DFT results

crystal, space group, case, theory, average volume per atom [Å3/atom]
orthorhombic CdHgSeTe, "Pmm2, no. 25", -1% biaxial strain in the (001) plane, PBEsol+SOC, 31
hexagonal NbMo3N4, "P-6m2, no. 187", +1% biaxial strain in the (0001) plane, DFT (PBE), 10